Computed values

Ba4Ti3Si(BO3)8 (space group R-3c) by r2SCAN+rVV10 → E_f -3.1 eV atom⁻¹
orthorhombic perovskite SrRhO3 by r2SCAN meta-GGA → E_f -1.8 eV atom⁻¹
LaNbO3 (space group P21) by r2SCAN meta-GGA → E_f -3.2 eV atom⁻¹
Ni2SnO4 (space group Fd-3m) by r2SCAN+U → E_f -1.5 eV atom⁻¹
GaV2O6 (space group Cm) by HSE06 hybrid DFT → E_f -2.3 eV atom⁻¹
GaTiTaO6 (space group P42nm) by r2SCANh → E_f -2.9 eV atom⁻¹
CoRu2 (space group P-3m1) by r2SCAN meta-GGA → E_f 0.1 eV atom⁻¹
Y2PtAl (space group Amm2) by r2SCAN meta-GGA → E_f -0.9 eV atom⁻¹
CuGeO3 (space group Pbcm) by r2SCAN+U → E_f -1.4 eV atom⁻¹
KZnP (space group P63/mmc) by r2SCAN+rVV10 → E_f -0.6 eV atom⁻¹
Ba3SrCu2Se4 (space group P6322) by r2SCAN meta-GGA → E_f -1.5 eV atom⁻¹
ZrAsF (space group P213) by r2SCAN+rVV10 → E_f -2.1 eV atom⁻¹
Ga6Ge (space group R-3m), no spin by r2SCAN meta-GGA → E_f 0.1 eV atom⁻¹
LiLa2Cr3O6(CO3)2 (space group P-1) by r2SCAN meta-GGA → E_f -2.6 eV atom⁻¹
Ce2YPaO8 (space group I-4m2) by r2SCAN meta-GGA → E_f -3.9 eV atom⁻¹
Co9Au6O20 (space group R-3m) by r2SCAN+U → E_f -0.8 eV atom⁻¹